Relaxed structures from a DFT study of the reaction Co(acac)2* → Co(acac)* + acac* on Si-terminated CoSi2(111) precovered with 2.7 acac per nm²

They can include metastable forms and reference structures, such as a clean host or a free molecule. Learned potentials proposed many of the starting structures, and made any amorphous part.

A slab (C20Co48H28O8Si96), relaxed in rev-vdW-DF2 with the first 72 atoms held:
200
Lattice="13.1029 0 0 -6.5515 11.3475 0 0 0 30" pbc="T T F"
Si 4.368 0 6
Si 10.919 0 6
Si 1.092 1.891 6
Si 7.643 1.891 6
Si -2.184 3.783 6
Si 4.368 3.783 6
Si 1.092 5.674 6
Si 7.643 5.674 6
Si -2.184 7.565 6
Si 4.368 7.565 6
Si -5.46 9.456 6
Si 1.092 9.456 6
Co 2.184 0 6.772
Co 8.735 0 6.772
Co -1.092 1.891 6.772
Co 5.46 1.891 6.772
Co 2.184 3.783 6.772
Co 8.735 3.783 6.772
Co -1.092 5.674 6.772
Co 5.459 5.674 6.772
Co -4.368 7.565 6.772
Co 2.184 7.565 6.772
Co -1.092 9.456 6.772
Co 5.459 9.456 6.772
Si 0 0 7.544
Si 6.551 0 7.544
Si 3.276 1.891 7.544
Si 9.827 1.891 7.544
Si 0 3.783 7.544
Si 6.551 3.783 7.544
Si -3.276 5.674 7.544
Si 3.276 5.674 7.544
Si 0 7.565 7.544
Si 6.551 7.565 7.544
Si -3.276 9.456 7.544
Si 3.276 9.456 7.544
Si 2.184 0 9.088
Si 8.735 0 9.088
Si -1.092 1.891 9.088
Si 5.46 1.891 9.088
Si 2.184 3.783 9.088
Si 8.735 3.783 9.088
Si -1.092 5.674 9.088
Si 5.459 5.674 9.088
Si -4.368 7.565 9.088
Si 2.184 7.565 9.088
Si -1.092 9.456 9.088
Si 5.459 9.456 9.088
Co 0 0 9.861
Co 6.551 0 9.861
Co 3.276 1.891 9.861
Co 9.827 1.891 9.861
Co 0 3.783 9.861
Co 6.551 3.783 9.861
Co -3.276 5.674 9.861
Co 3.276 5.674 9.861
Co 0 7.565 9.861
Co 6.551 7.565 9.861
Co -3.276 9.456 9.861
Co 3.276 9.456 9.861
Si 4.368 0 10.633
Si 10.919 0 10.633
Si 1.092 1.891 10.633
Si 7.643 1.891 10.633
Si -2.184 3.783 10.633
Si 4.368 3.783 10.633
Si 1.092 5.674 10.633
Si 7.643 5.674 10.633
Si -2.184 7.565 10.633
Si 4.368 7.565 10.633
Si -5.46 9.456 10.633
Si 1.092 9.456 10.633
Si 0.003 0.007 12.177
Si 3.279 1.906 12.183
Si 9.836 1.89 12.173
Si -0.001 3.78 12.179
Si 6.548 3.785 12.179
Si 3.276 5.666 12.186
Si 9.816 5.678 12.177
Si -0.003 7.561 12.185
Si 6.547 7.56 12.179
Si 3.285 9.445 12.187
Si -3.28 9.46 12.182
Si 0.002 11.337 12.18
Co 4.37 0.002 12.93
Co 10.924 0.002 12.94
Co 7.645 1.879 12.915
Co 1.097 5.668 12.938
Co 4.368 7.543 12.949
Co -2.192 7.574 12.945
Co 1.098 9.449 12.934
Co 7.639 9.452 12.935
Co 1.096 1.899 12.959
Co -2.184 3.784 12.955
Co 4.374 3.798 12.97
Co 7.629 5.679 12.973
Si 8.728 3.772 13.63
Si 2.186 0.004 13.661
Si -1.092 1.891 13.693
Si 5.461 1.896 13.677
Si 2.18 3.783 13.72
Si -1.096 5.674 13.657
Si 2.186 7.557 13.704
Si 8.731 7.564 13.704
Si 5.463 9.447 13.666
Si -1.089 9.46 13.7
Si 2.194 11.343 13.687
Si 5.455 5.682 13.76
Si 7.689 1.851 15.215
Si 1.101 9.473 15.242
Si 4.391 0.016 15.251
Si 10.921 0.008 15.269
Si 1.098 1.9 15.306
Si -2.166 3.77 15.323
Si 4.364 3.788 15.29
Si 1.076 5.664 15.257
Si 7.641 5.708 15.299
Si -2.208 7.597 15.274
Si 4.368 7.555 15.271
Si -5.462 9.47 15.263
Co 2.202 0.007 15.929
Co 8.749 3.807 15.886
Co -1.129 5.708 15.92
Co 5.453 9.454 15.933
Co 5.488 1.902 15.961
Co 12.025 1.864 15.971
Co 2.182 3.773 16.018
Co -4.376 7.579 16.002
Co 2.178 7.567 16.006
Co -1.078 9.481 16
Co 2.197 11.346 15.987
Co 5.442 5.705 16.081
Si 6.636 3.703 16.557
Si 0.006 7.58 16.597
Si -3.278 9.481 16.647
Si 6.568 0.019 16.685
Si 9.774 1.932 16.746
Si -0.079 3.831 16.732
Si 3.196 5.678 16.688
Si 3.28 9.46 16.662
Si -6.496 11.274 16.748
Si 3.328 1.84 16.756
Si 6.567 7.63 16.758
Si 9.803 5.676 16.865
O 6.232 4.784 17.896
H 11.034 0.182 18.023
H 1.145 2.18 18.046
O 9.595 2.095 18.536
O -0.301 4.077 18.523
O 6.372 7.487 18.478
H -2.19 7.986 18.525
O 3.453 1.6 18.592
O 9.632 5.578 18.631
O -6.294 11.003 18.571
H -1.025 6.697 18.849
C 11.296 0.598 18.998
C 1.425 2.623 19.003
H 5.46 2.549 19.151
C 5.962 4.621 19.174
C -1.866 7.258 19.29
C 10.454 1.624 19.413
C 0.603 3.668 19.392
C 12.548 0.173 19.453
C 2.663 2.167 19.462
H 7.158 2.931 19.491
C 5.747 7.077 19.549
C -2.966 6.311 19.619
C 6.12 3.244 19.696
C 5.593 5.739 19.921
H 4.614 8.85 19.868
H -1.516 7.81 20.171
H 1.325 5.391 20.4
C 5.282 8.183 20.442
H 10.877 3.345 20.575
C 0.703 4.505 20.625
C 10.459 2.333 20.72
H 5.959 3.197 20.777
H 6.148 8.786 20.757
C -0.031 0.248 20.854
C 3.175 2.261 20.864
H -0.296 4.873 20.902
H 5.252 5.554 20.94
C -3.398 6.264 20.931
H -5.617 11.075 20.907
H 3.989 1.54 21.007
H 9.424 2.5 21.049
H 0.123 1.297 21.149
H 3.576 3.27 21.059
O 8.189 4.432 21.101
H 4.752 7.809 21.327
H 11.025 1.8 21.49
H 1.151 3.972 21.471
H 2.378 2.07 21.595
C 8.716 5.442 21.582
H -2.916 7.001 21.576
H 5.813 11.149 21.567
H 7.551 6.694 22.89
C 8.305 5.894 22.982
H 7.853 5.053 23.522
H 9.146 6.305 23.558
